Calculations on a Zn atom (neighbours O at 1.88, 1.88 and 2.07 Å; H at 1.64 Å; nearest metal Zn at 2.78 Å; 1.64 Å from the defect) at an O vacancy holding two H (charge +1; as two H on metals; the missing O was bonded to 2 Ga and 2 Zn; nearest metals Ga at 1.8 Å, Zn at 2.1 Å, Ga at 2.7 Å, Zn at 3.0 Å and Zn at 3.6 Å) in underdense amorphous InGaZnO<sub>4</sub> of density 5.24 g/cm³ with DFT-r2SCAN (remark: a learned potential made the glass; the structure isn't a minimum in HSE06; this form is never the stable one in HSE06) yield a s-orbital spin population in the atom's PAW sphere of -0.010 electrons, a spin-up minus spin-down p occupancy of the atom's PAW sphere of 0.030 electrons and a spin-up minus spin-down d occupation in the atom's PAW sphere of 0.096 electrons.